Calculated properties

| Formula | System | Functional | Remark | Result |
|---|---|---|---|---|
| amorphous In-Ga-Zn-O (In:Ga:Zn = 1:1:4) | O atom (neighbours Ga at 1.96 Å (which has 4 O), Zn at 1.97 Å (4 O), Zn at 2.14 Å (4 O), Zn at 2.14 Å (4 O); 1.78 Å from the defect) at an O vacancy (charge +2; the missing O was bonded to 1 Ga and 3 Zn; nearest metals Ga at 1.8 Å, Zn at 2.0 Å, Zn at 2.3 Å, Zn at 2.5 Å and Ga at 2.9 Å), 1 eV broadening, energies calibrated against the measured ZnO peak | r2SCAN with half a core hole | not checked against measurements; a learned potential made the glass | O K-edge absorption cross section at the 1st of 3 peaks 1.26 Mb; O K-edge XANES peak height (absolute cross section, 2nd of 3 peaks) 0.95 Mb; maximum cross-section of the 3rd of 3 peaks in the O K-edge absorption spectrum 0.80 Mb |
| amorphous In-Ga-Zn-O (In:Ga:Zn = 1:2:1) | O atom (neighbours Ga at 1.83 Å (which has 4 O), In at 2.10 Å (5 O), In at 2.16 Å (5 O)), melt-quench model no. 7, without defects, 1 eV smearing, energy calibration from the experimental ZnO peak position | LAK with a full core hole on r2SCAN geometries | not checked against measurements; a learned potential made the glass | O K-edge absorption cross section at the 1st of 3 peaks 1.13 Mb; O K-edge XANES peak height (absolute cross section, 2nd of 3 peaks) 0.81 Mb; maximum cross-section of the 3rd of 3 peaks in the O K-edge absorption spectrum 0.46 Mb |
| amorphous oxide of Ga and Zn in the atomic ratio 5:1 | O atom (neighbours Ga at 1.83 Å (which has 5 O), Ga at 1.84 Å (4 O), Zn at 2.01 Å (5 O)), melt-quench model no. 8, without defects, 1 eV smearing, energy calibration from the experimental ZnO peak position | r2SCAN with a full core hole | not checked against measurements; a learned potential made the glass | O K-edge absorption cross section at the 1st of 3 peaks 0.94 Mb; O K-edge XANES peak height (absolute cross section, 2nd of 3 peaks) 1.01 Mb; maximum cross-section of the 3rd of 3 peaks in the O K-edge absorption spectrum 0.35 Mb |
| amorphous In-Ga-Zn-O (In:Ga:Zn = 1:4:1) | O atom (neighbours Ga at 1.89 Å (which has 4 O), Ga at 1.90 Å (5 O), In at 2.18 Å (6 O)), melt-quench model no. 1, without defects, 1 eV smearing, energy calibration from the experimental ZnO peak position | r2SCAN with half a core hole | not checked against measurements; a learned potential made the glass | O K-edge absorption cross section at the 1st of 3 peaks 1.17 Mb; O K-edge XANES peak height (absolute cross section, 2nd of 3 peaks) 0.96 Mb; maximum cross-section of the 3rd of 3 peaks in the O K-edge absorption spectrum 1.15 Mb |
| amorphous In-Ga-Zn-O (In:Ga:Zn = 4:2:3) | O atom (neighbours Ga at 1.85 Å (which has 5 O), Zn at 1.89 Å (4 O), Ga at 1.89 Å (4 O)), melt-quench model no. 6, without defects, 1 eV smearing, energy calibration from the experimental ZnO peak position | r2SCAN with half a core hole | not checked against measurements; a learned potential made the glass | O K-edge absorption cross section at the 1st of 2 peaks 0.99 Mb; O K-edge XANES peak height (absolute cross section, 2nd of 2 peaks) 1.48 Mb |
| amorphous In-Zn oxide (In:Zn = 1:2) | O atom (neighbours Zn at 1.96 Å (which has 4 O), Zn at 2.05 Å (4 O), In at 2.22 Å (6 O), In at 2.24 Å (5 O)), defect-free, quenched sample 1, 1 eV broadening, energy scale calibrated to ZnO's measured peak | LAK with a full core hole on r2SCAN geometries | not checked against measurements; a learned potential made the glass | O K-edge absorption cross section at the 1st of 2 peaks 0.80 Mb; O K-edge XANES peak height (absolute cross section, 2nd of 2 peaks) 0.85 Mb |
| amorphous InGaZnO4 generated with a cooling rate of 270 K/ps | O atom (neighbours In at 2.18 Å (which has 5 O), In at 2.22 Å (5 O), In at 2.26 Å (6 O), In at 2.27 Å (5 O)), melt-quench model no. 8, without defects, 1 eV smearing, energy calibration from the experimental ZnO peak position | r2SCAN with a full core hole | not checked against measurements; a learned potential made the glass | O K-edge absorption cross section at the 1st of 2 peaks 1.03 Mb; O K-edge XANES peak height (absolute cross section, 2nd of 2 peaks) 0.89 Mb |
| amorphous In-Ga-Zn-O (In:Ga:Zn = 5:1:6) | mean spectrum of 8 random O atoms, melt-quench model no. 6, without defects, 1 eV smearing, energy calibration from the experimental ZnO peak position | r2SCAN with half a core hole | not checked against measurements; a learned potential made the glass | O K-edge absorption cross section at the 1st of 2 peaks 0.93 Mb; O K-edge XANES peak height (absolute cross section, 2nd of 2 peaks) 0.95 Mb |
| amorphous In-Ga-Zn-O (In:Ga:Zn = 2:3:1) | O atom (neighbours Ga at 1.84 Å (which has 4 O), Ga at 1.86 Å (4 O), Zn at 2.01 Å (5 O)), melt-quench model no. 3, without defects, 1 eV smearing, energy calibration from the experimental ZnO peak position | r2SCAN with a full core hole | not checked against measurements; a learned potential made the glass | O K-edge absorption cross section at the 1st of 3 peaks 0.83 Mb; O K-edge XANES peak height (absolute cross section, 2nd of 3 peaks) 1.24 Mb; maximum cross-section of the 3rd of 3 peaks in the O K-edge absorption spectrum 0.39 Mb |
| amorphous In-Ga-Zn oxide (In:Ga:Zn = 1:3:6) | O atom (neighbours Ga at 1.86 Å (which has 4 O), Ga at 1.89 Å (4 O), In at 2.17 Å (7 O); 3.36 Å from the defect) at an O vacancy (charge +2; the missing O was bonded to 1 Ga and 2 Zn; nearest metals Zn at 2.3 Å, Zn at 2.4 Å, Zn at 2.9 Å, Ga at 3.0 Å and Ga at 3.1 Å), 1 eV broadening, energy scale calibrated to ZnO's measured peak | r2SCAN with a full core hole | not checked against measurements; a learned potential made the glass; includes a lasting rearrangement of the glass | O K-edge absorption cross section at the 1st of 3 peaks 1.44 Mb; O K-edge XANES peak height (absolute cross section, 2nd of 3 peaks) 0.93 Mb; maximum cross-section of the 3rd of 3 peaks in the O K-edge absorption spectrum 0.39 Mb |
| amorphous form of Ga2O3 | O atom (neighbours Ga at 1.82 Å (which has 4 O), Ga at 1.93 Å (5 O), Ga at 1.95 Å (5 O)), melt-quench model no. 8, without defects, 1 eV smearing, energy calibration from the experimental ZnO peak position | LAK with a full core hole on r2SCAN geometries | not checked against measurements; a learned potential made the glass | O K-edge absorption cross section at the 1st of 4 peaks 1.13 Mb; O K-edge XANES peak height (absolute cross section, 2nd of 4 peaks) 0.71 Mb; maximum cross-section of the 3rd of 4 peaks in the O K-edge absorption spectrum 0.53 Mb; O K-edge absorption cross section at the 4th of 4 peaks 0.37 Mb |
| amorphous In-Ga oxide (In:Ga = 1:2) | O atom (neighbours Ga at 1.82 Å (which has 4 O), Ga at 1.84 Å (4 O); 3.78 Å from the defect) at an O vacancy (charge 0; the missing O was bonded to 2 In and 1 Ga; nearest metals In at 1.6 Å, Ga at 1.8 Å, In at 2.7 Å, Ga at 3.0 Å and Ga at 3.3 Å), 1 eV broadening, energy scale calibrated to ZnO's measured peak | r2SCAN with a full core hole | not checked against measurements; a learned potential made the glass | O K-edge absorption cross section at the 1st of 3 peaks 0.94 Mb; O K-edge XANES peak height (absolute cross section, 2nd of 3 peaks) 0.96 Mb; maximum cross-section of the 3rd of 3 peaks in the O K-edge absorption spectrum 0.35 Mb |
| amorphous In-Ga-Zn-O (In:Ga:Zn = 1:1:2) | O atom (neighbours Zn at 1.95 Å (which has 4 O), Zn at 2.00 Å (4 O), Zn at 2.04 Å (4 O), Zn at 2.07 Å (4 O)), melt-quench model no. 6, without defects, 1 eV smearing, energy calibration from the experimental ZnO peak position | r2SCAN with a full core hole | not checked against measurements; a learned potential made the glass | O K-edge absorption cross section at the 1st of 2 peaks 1.06 Mb; O K-edge XANES peak height (absolute cross section, 2nd of 2 peaks) 0.50 Mb |
| amorphous oxide of Ga and Zn in the atomic ratio 2:1 | O atom (of a hydroxyl; neighbours Zn at 1.89 Å (which has 4 O), Zn at 1.89 Å (4 O); H at 0.992 Å; 0.99 Å from the defect) at interstitial H (charge +1; as a hydroxyl; nearest metals Zn at 2.3 Å, Ga at 2.4 Å, Zn at 2.5 Å, Ga at 2.7 Å and Ga at 3.2 Å), 1 eV broadening, energies calibrated against the measured ZnO peak | LAK with a full core hole on r2SCAN geometries | not checked against measurements; a learned potential made the glass; includes a lasting rearrangement of the glass | O K-edge absorption cross section at the 1st of 3 peaks 1.28 Mb; O K-edge XANES peak height (absolute cross section, 2nd of 3 peaks) 0.84 Mb; maximum cross-section of the 3rd of 3 peaks in the O K-edge absorption spectrum 0.49 Mb |
| amorphous oxide of In and Zn in the atomic ratio 2:1 | O atom (neighbours In at 2.15 Å (which has 6 O), In at 2.17 Å (5 O), In at 2.28 Å (6 O), In at 2.37 Å (5 O); 2.5 Å from the defect) at an O vacancy (charge +2; the missing O was bonded to 3 In; nearest metals In at 2.3 Å, In at 2.7 Å, In at 2.8 Å, Zn at 2.9 Å and Zn at 3.0 Å), 1 eV broadening, energies calibrated against the measured ZnO peak | r2SCAN with half a core hole | not checked against measurements; a learned potential made the glass; includes a lasting rearrangement of the glass | O K-edge absorption cross section at the 1st of 3 peaks 1.10 Mb; O K-edge XANES peak height (absolute cross section, 2nd of 3 peaks) 0.72 Mb; maximum cross-section of the 3rd of 3 peaks in the O K-edge absorption spectrum 0.96 Mb |
| amorphous In-Ga oxide (In:Ga = 1:1) | O atom (neighbours Ga at 1.91 Å (which has 5 O), In at 2.08 Å (5 O), In at 2.13 Å (5 O)), defect-free, quenched sample 5, 1 eV broadening, energy scale calibrated to ZnO's measured peak | LAK with a full core hole on r2SCAN geometries | not checked against measurements; a learned potential made the glass | O K-edge absorption cross section at the 1st of 3 peaks 0.73 Mb; O K-edge XANES peak height (absolute cross section, 2nd of 3 peaks) 0.84 Mb; maximum cross-section of the 3rd of 3 peaks in the O K-edge absorption spectrum 0.68 Mb |
| amorphous In-Ga-Zn-O (In:Ga:Zn = 1:3:2) | O atom (neighbours Ga at 1.82 Å (which has 4 O), Zn at 1.94 Å (5 O), Ga at 1.97 Å (5 O)), melt-quench model no. 5, without defects, 1 eV smearing, energy calibration from the experimental ZnO peak position | LAK with a full core hole on r2SCAN geometries | not checked against measurements; a learned potential made the glass | O K-edge absorption cross section at the 1st of 3 peaks 1.23 Mb; O K-edge XANES peak height (absolute cross section, 2nd of 3 peaks) 0.63 Mb; maximum cross-section of the 3rd of 3 peaks in the O K-edge absorption spectrum 0.45 Mb |
| amorphous In-Ga-Zn-O (In:Ga:Zn = 3:2:1) | mean spectrum of 8 random O atoms, melt-quench model no. 1, without defects, 1 eV smearing, energy calibration from the experimental ZnO peak position | r2SCAN with half a core hole | not checked against measurements; a learned potential made the glass | O K-edge absorption cross section at the 1st of 2 peaks 0.81 Mb; O K-edge XANES peak height (absolute cross section, 2nd of 2 peaks) 0.87 Mb |
| amorphous In-Ga-Zn-O (In:Ga:Zn = 10:1:1) | O atom (neighbours Zn at 1.91 Å (which has 4 O), In at 2.11 Å (6 O), In at 2.14 Å (6 O)), melt-quench model no. 6, without defects, 1 eV smearing, energy calibration from the experimental ZnO peak position | r2SCAN with half a core hole | not checked against measurements; a learned potential made the glass | O K-edge absorption cross section at the 1st of 3 peaks 0.87 Mb; O K-edge XANES peak height (absolute cross section, 2nd of 3 peaks) 1.02 Mb; maximum cross-section of the 3rd of 3 peaks in the O K-edge absorption spectrum 0.40 Mb |
| amorphous oxide of Ga and Zn in the atomic ratio 1:5 | O atom (of a hydroxyl; neighbours Zn at 2.01 Å (which has 4 O), Zn at 2.05 Å (4 O), Zn at 2.16 Å (4 O); H at 1.002 Å; 1.0 Å from the defect) at interstitial H (charge +1; as a hydroxyl; nearest metals Zn at 2.3 Å, Zn at 2.3 Å, Zn at 2.4 Å, Zn at 2.6 Å and Zn at 2.9 Å), 1 eV broadening, energies calibrated against the measured ZnO peak | LAK with a full core hole on r2SCAN geometries | not checked against measurements; a learned potential made the glass | O K-edge absorption cross section at the 1st of 3 peaks 1.05 Mb; O K-edge XANES peak height (absolute cross section, 2nd of 3 peaks) 1.48 Mb; maximum cross-section of the 3rd of 3 peaks in the O K-edge absorption spectrum 0.35 Mb |
| amorphous In-Ga-Zn oxide (In:Ga:Zn = 2:1:3) | O atom (neighbours Ga at 1.82 Å (which has 4 O), Zn at 1.96 Å (4 O), In at 2.12 Å (6 O)), defect-free, quenched sample 7, 1 eV broadening, energy scale calibrated to ZnO's measured peak | LAK with a full core hole on r2SCAN geometries | not checked against measurements; a learned potential made the glass | O K-edge absorption cross section at the 1st of 4 peaks 0.93 Mb; O K-edge XANES peak height (absolute cross section, 2nd of 4 peaks) 0.92 Mb; maximum cross-section of the 3rd of 4 peaks in the O K-edge absorption spectrum 0.51 Mb; O K-edge absorption cross section at the 4th of 4 peaks 0.42 Mb |
| amorphous In-Ga oxide (In:Ga = 3:1) | O atom (neighbours Ga at 1.91 Å (which has 4 O), In at 2.25 Å (5 O), In at 2.26 Å (5 O), In at 2.53 Å (6 O); 3.18 Å from the defect) at an O vacancy (charge +2; the missing O was bonded to 2 In and 2 Ga; nearest metals Ga at 2.3 Å, In at 2.3 Å, Ga at 2.4 Å, In at 2.6 Å and Ga at 3.4 Å), 1 eV broadening, energy scale calibrated to ZnO's measured peak | r2SCAN with a full core hole | not checked against measurements; a learned potential made the glass; includes a lasting rearrangement of the glass | O K-edge absorption cross section at the 1st of 2 peaks 1.33 Mb; O K-edge XANES peak height (absolute cross section, 2nd of 2 peaks) 0.71 Mb |
| amorphous In-Zn oxide (In:Zn = 5:1) | O atom (neighbours In at 2.16 Å (which has 5 O), In at 2.21 Å (6 O), In at 2.27 Å (6 O), In at 2.29 Å (6 O)), defect-free, quenched sample 4, 1 eV broadening, energy scale calibrated to ZnO's measured peak | LAK with a full core hole on r2SCAN geometries | not checked against measurements; a learned potential made the glass | O K-edge absorption cross section at the 1st of 2 peaks 1.09 Mb; O K-edge XANES peak height (absolute cross section, 2nd of 2 peaks) 0.69 Mb |
| amorphous In-Zn oxide (In:Zn = 1:5) | O atom (of a hydroxyl; neighbours Zn at 1.97 Å (which has 4 O), Zn at 2.01 Å (4 O), Zn at 2.02 Å (4 O); H at 1.032 Å; 1.03 Å from the defect) at interstitial H (charge +1; as a hydroxyl; nearest metals Zn at 2.3 Å, Zn at 2.3 Å, Zn at 2.6 Å, Zn at 2.6 Å and Zn at 2.7 Å), 1 eV broadening, energy scale calibrated to ZnO's measured peak | LAK with a full core hole on r2SCAN geometries | not checked against measurements; a learned potential made the glass | O K-edge absorption cross section at the 1st of 3 peaks 0.97 Mb; O K-edge XANES peak height (absolute cross section, 2nd of 3 peaks) 0.97 Mb; maximum cross-section of the 3rd of 3 peaks in the O K-edge absorption spectrum 1.28 Mb |